NiC$_{6}$Bi$_{2}$ (No. 166) by r2SCAN+rVV10 → density 6.39 g/cm³, signed distance to the hull of all other phases (positive above) 67 meV per atom, atomization energy per atom 6.19 eV/atom, D(E$_{F}$) 0.14 per eV per atom
FeAu$_{2}$(CN)$_{4}$ (No. 12) by r2SCANh → energy gap at the r²SCANh level 1.41 eV, r²SCANh direct–fundamental gap difference 0.13 eV
Sm$_{3}$Fe$_{4}$ThO$_{12}$ (No. 1) by HSE → formation energy per atom -2.77 eV/atom
Pt$_{2}$CrO$_{6}$ (No. 31) by r2SCAN+U → atomic volume 10.8 Å³ per atom
LaOs$_{2}$B$_{2}$ (No. 70) by r²SCAN → B p partial density of states at the Fermi level 0.044 per eV per atom of any kind
Rb2PbSnO3 (R3m) by r2SCAN+rVV10 → density 5.56 g/cm³, signed distance to the hull of all other phases (positive above) 45 meV per atom, atomization energy per atom 3.91 eV/atom
DyBO$_{3}$ (No. 40) by r2SCAN+rVV10 → compression modulus 126 GPa
RbBr$_{3}$ (No. 140) by r²SCAN → net magnetic moment μ 0.00 μB per atom
Rb$_{2}$MnVF$_{6}$ (No. 225) by GGA-PBE → atomic volume 15.4 Å³ per atom
NaSrBi (No. 62) by r2SCAN+rVV10 → formation energy per atom -0.91 eV/atom
(SeOCl$_{2}$)(BrCl)$_{2}$ (No. 1) by optB86b-vdW → net magnetic moment μ 0.00 μB per atom
Cs$_{2}$Li$_{2}$PbO$_{4}$ (No. 2) by r²SCAN → net magnetic moment μ 0.00 μB per atom
CaRh$_{2}$B$_{2}$ (No. 70) by HSE → calculated band gap 0.00 eV
Ba$_{2}$LuFe$_{3}$O$_{8}$ (No. 123) by r2SCAN+U → calculated direct band gap 1.69 eV
YF$_{3}$ (No. 221) by GGA-PBE → calculated direct band gap 7.61 eV
CaLaC4 (C2/m) by r²SCAN → density 3.81 g/cm³, atomization energy per atom 6.29 eV/atom, D(E$_{F}$) 0.18 per eV per atom
CsAlSeI2 (Immm), start: r²SCAN by GW (G0W0@r2SCAN) → calculated band gap 5.10 eV
Li$_{2}$PbYbF$_{6}$ (No. 225) by HSE → net magnetic moment μ 0.00 μB per atom
SmZn3 (Pnma) by GGA-PBE → elastic shear modulus 33.7 GPa, Young's modulus 87 GPa
Cd2FeO4 (C2/c) by r2SCAN+U → net magnetic moment μ 0.00 μB per atom
FeInCl3 (C2/c) by r2SCAN+U+rVV10 → net magnetic moment μ 0.00 μB per atom
Rb$_{2}$Os$_{2}$Mo$_{6}$O$_{27}$ (No. 148) by r2SCAN+U → formation energy per atom -1.75 eV/atom
FeCrO$_{3}$ (No. 148) by r2SCAN+U → density 5.21 g/cm³, signed distance to the hull of all other phases (positive above) 5 meV per atom [experiment: FeCrO3 (R-3c): density = 5 g/cm³]
C15 GdAl$_{2}$ by r²SCAN → elastic shear modulus 68.5 GPa, Young's modulus 161 GPa
ordered Hg$_{2}$Br$_{0.75}$Cl$_{0.25}$ (No. 8) by r2SCAN+D3 → atomic volume 27.7 Å³ per atom
Ba$_{2}$TaO$_{3}$N (No. 63) by r²SCAN → clamped-ion dielectric permittivity ε(∞) 5.32, min. optical phonon freq. (Γ point) -58 cm-1, highest phonon frequency at Γ with the non-analytical term correction 951 cm-1
Rb$_{3}$NiO$_{2}$ (No. 136) by r2SCAN+rVV10 → density 4.11 g/cm³, signed distance to the hull of all other phases (positive above) -34 meV per atom, atomization energy per atom 3.33 eV/atom
K$_{4}$Ni$_{3}$F$_{12}$ (No. 141) by r2SCAN+U → formation energy per atom -2.54 eV/atom
Cs$_{2}$NbF$_{6}$ (No. 12) by r²SCAN → density 4.53 g/cm³, signed distance to the hull of all other phases (positive above) -11 meV per atom, atomization energy per atom 4.73 eV/atom
ThTiGeO$_{6}$ (No. 149) by HSE → formation energy per atom -2.95 eV/atom
ScRu$_{2}$Al (No. 225) by r²SCAN → density 7.72 g/cm³, signed distance to the hull of all other phases (positive above) 35 meV per atom, atomization energy per atom 5.65 eV/atom, D(E$_{F}$) 0.99 per eV per atom
Ba$_{4}$NI$_{5}$ (No. 23) by HSE → calculated band gap 3.07 eV